HgZnGe$_{2}$P$_{4}$ in I$\bar{4}$2m by HSE → net magnetization 0.0 μB per atom
Cs$_{8}$Mg$_{32}$Sb$_{3}$As$_{21}$ in P4mm by r²SCAN → net magnetization 0.0 μB per atom
CaMgSnS4 in Pmc21 by r²SCAN+rVV10 → net magnetization 0.0 μB per atom
ErNb$_{4}$Se$_{8}$ in P$\bar{6}$m2 by r²SCAN+rVV10 (remark: 4f moments left out) → net magnetization 0.0 μB per atom
NaFeS2 in P-4m2 by r²SCAN+rVV10 → net magnetization 0.0 μB per atom
Sr$_{4}$ScAlO$_{6}$Cl$_{2}$ in Pmma by r²SCAN+rVV10 → net magnetization 0.0 μB per atom
Y$_{7}$Cu$_{16}$Sc$_{8}$BTe$_{32}$ in Cm by HSEsol → net magnetization 0.0 μB per atom
Sr2Th2FeIr5 in C2/m by r²SCAN → net magnetization 0.0 μB per atom
Ni$_{12}$GaB$_{5}$ in Immm by r²SCAN → net magnetization 0.0 μB per atom
ordered CdTe$_{0.8}$Se$_{0.2}$ in P3m1 by r²SCAN+rVV10 → net magnetization 0.0 μB per atom
NaGa$_{3}$O$_{5}$ in C2/m by r²SCAN → net magnetization 0.0 μB per atom
TiPt3 in P63/mmc by r²SCAN → net magnetization 0.0 μB per atom
Na$_{2}$Ba$_{4}$O$_{5}$ in P$\bar{3}$m1 by r²SCAN+rVV10 → net magnetization 0.0 μB per atom
KCu$_{2}$AsS$_{4}$ in I$\bar{4}$2m by r²SCAN+rVV10 → net magnetization 0.0 μB per atom
Ba$_{2}$NiIrO$_{6}$ in P$\bar{6}$m2 by r²SCAN+U → net magnetization 0.0 μB per atom
Li$_{4}$MgGe$_{2}$Se$_{7}$ in Cc by r²SCAN+rVV10 → net magnetization 0.0 μB per atom
Nb$_{3}$Cu$_{2}$Bi$_{2}$ in P4/mmm by r²SCAN → net magnetization 0.0 μB per atom
Sc$_{8}$Co$_{2}$Ru in C2/m by r²SCAN+rVV10 → net magnetization 0.0 μB per atom
Bi$_{2}$Se$_{3}$ in C2/c by rev-vdW-DF2 → net magnetization 0.0 μB per atom
TcHg$_{7}$GeAs$_{6}$P$_{6}$ in R3 by r²SCAN+rVV10 (remark: the magnetic order is undecided) → net magnetization 0.1 μB per atom
Ca$_{3}$Sn$_{2}$As$_{2}$Se$_{2}$ in R$\bar{3}$m by r²SCAN+rVV10 → net magnetization 0.0 μB per atom
YHfTaO$_{6}$ in P2$_{1}$/c by r²SCAN → net magnetization 0.0 μB per atom
Ni$_{27}$MnO$_{28}$ in C2/m by r²SCAN+U → net magnetization 0.1 μB per atom
LuSbBr$_{3}$ in P$\bar{3}$ by vdW-DF3-opt2 → net magnetization 0.0 μB per atom
La$_{2}$C in R$\bar{3}$m by r²SCAN+rVV10 → net magnetization 0.0 μB per atom
Na$_{6}$Ba$_{3}$Zr$_{26}$N$_{39}$ in R3 by r²SCAN → net magnetization 0.0 μB per atom
AlGeS3 in R-3 by r²SCAN+rVV10 → net magnetization 0.0 μB per atom
(NH$_{4}$)$_{2}$C$_{4}$O$_{4}$ in C2/m by r²SCAN+rVV10 → net magnetization 0.0 μB per atom
MgBe$_{2}$SeS$_{2}$ in Imm2 by r²SCAN+rVV10 → net magnetization 0.0 μB per atom
TiNi$_{15}$Cu$_{14}$H$_{16}$ in P4 by r²SCAN → net magnetization 0.0 μB per atom
Mn$_{2}$Sc$_{3}$AlO$_{8}$ in P4$_{3}$32 by r²SCAN+U → net magnetization 0.0 μB per atom
hexagonal Nd(OH)$_{3}$ by r²SCAN+rVV10 (remark: 4f moments left out) → net magnetization 0.0 μB per atom